{"compound": "AuClCs3I2Na", "space_group": "Pm, #6", "method": "DFT (PBEsol)", "bulk modulus [GPa]": 6}
{"compound": "BaInLaZn3", "space_group": "P3m1, #156", "method": "hybrid DFT (HSE06)", "bulk modulus [GPa]": 39}
{"compound": "AlCa3CdMg", "space_group": "I4/mmm, #139", "method": "DFT (PBEsol)", "bulk modulus [GPa]": 34}
{"compound": "Cs2Li3At5", "space_group": "C2/m", "method": "PET-MAD-S 1.6 (machine-learned potential)", "remark": "doubtful: it relaxed to a cell whose proportions differ from the given one's by over 8%", "bulk modulus [GPa]": 9}
{"compound": "InGa2Al", "space_group": "Pmmm", "method": "DFT (PBEsol)", "bulk modulus [GPa]": 55}
{"compound": "CN2Zn", "space_group": "R-3m, #166", "method": "PET-MAD-S 1.6 (machine-learned potential)", "bulk modulus [GPa]": 119}
{"compound": "O8SSb6", "space_group": "R-3, #148", "method": "DFT (r2SCAN)", "bulk modulus [GPa]": 36}
{"compound": "Ga3Ni2Ru", "space_group": "P4/mmm, #123", "method": "MACE-MPA-0 (machine-learned potential)", "bulk modulus [GPa]": 165}
{"compound": "HfMg3N3Zr5", "space_group": "Cm, #8", "method": "PET-OMAD-S (machine-learned potential)", "bulk modulus [GPa]": 95}
{"compound": "BaCuGe3", "space_group": "I4mm, #107", "method": "PET-OMat-S (machine-learned potential)", "bulk modulus [GPa]": 58}
{"compound": "NbSi8W3", "space_group": "P4/mmm, #123", "method": "PET-OMAD-S (machine-learned potential)", "bulk modulus [GPa]": 200}
{"compound": "calcite BLuO3", "space_group": "R-3c, #167", "method": "DFT (PBEsol)", "bulk modulus [GPa]": 155}
{"compound": "Ag2CaPb2Sc", "space_group": "P-3m1, #164", "method": "hybrid DFT (HSE06)", "bulk modulus [GPa]": 48}
{"compound": "chalcopyrite AgGaS2", "space_group": "I-42d, #122", "method": "DFT (PBEsol)", "bulk modulus [GPa]": 72, "experiment": "bulk modulus 67 GPa (chalcopyrite)"}
{"compound": "CaNP", "space_group": "P21/m, #11", "method": "PET-OMAD-S (machine-learned potential)", "bulk modulus [GPa]": 74}
{"compound": "ordered In0.2Al0.8Sb", "space_group": "I-4, #82", "method": "DFT (PBEsol)", "bulk modulus [GPa]": 52}
{"compound": "Cu2HgSnSe2Te2", "space_group": "Fmm2", "method": "SevenNet-0 (machine-learned potential)", "bulk modulus [GPa]": 45}
{"compound": "AgAuCs3I", "space_group": "I4/mmm, #139", "method": "MACE-MPA-0+D3(BJ) (machine-learned potential)", "bulk modulus [GPa]": 12}
{"compound": "RuCuAl6", "space_group": "Fm-3m", "method": "PET-OMAD-S (machine-learned potential)", "bulk modulus [GPa]": 129}
{"compound": "Ag3TaZn2", "space_group": "P4/mmm, #123", "method": "DFT (PBEsol)", "bulk modulus [GPa]": 133}
{"compound": "VRh3Ga2", "space_group": "P4/mmm", "method": "DFT (PBEsol)", "bulk modulus [GPa]": 229}
{"compound": "LaSeO3F", "space_group": "P-1", "method": "DFT (PBEsol)", "bulk modulus [GPa]": 38}
{"compound": "Cu2In2TiZn2Zr", "space_group": "P-4m2, #115", "method": "DFT (PBEsol)", "bulk modulus [GPa]": 118}
{"compound": "AuGeZr4", "space_group": "I422, #97", "method": "DFT (PBEsol)", "bulk modulus [GPa]": 128}
{"compound": "PtS2", "space_group": "Fd-3m", "method": "DFT (r2SCAN)", "bulk modulus [GPa]": 60}
{"compound": "Au2LuMgZn2", "space_group": "P-3m1, #164", "method": "PET-OMat-S (machine-learned potential)", "bulk modulus [GPa]": 82}
{"compound": "AlNb2O8Ti", "space_group": "C222, #21", "method": "MACE-MPA-0 (machine-learned potential)", "bulk modulus [GPa]": 158}
{"compound": "ordered BeSe0.5S0.5", "space_group": "Cmmm, #65", "method": "DFT (PBEsol)", "bulk modulus [GPa]": 80}
{"compound": "ordered MgSe0.5Te0.5", "space_group": "P4/mmm, #123", "method": "vdW-DF2", "bulk modulus [GPa]": 46}
{"compound": "I6InNa3", "space_group": "R-3, #148", "method": "DFT (PBEsol)", "bulk modulus [GPa]": 13}
{"compound": "TiNb2C2", "space_group": "R-3m", "method": "DFT (PBEsol)", "bulk modulus [GPa]": 239}
{"compound": "Ga2SbSe4", "space_group": "I4/m, #87", "method": "hybrid DFT (HSE06)", "bulk modulus [GPa]": 17}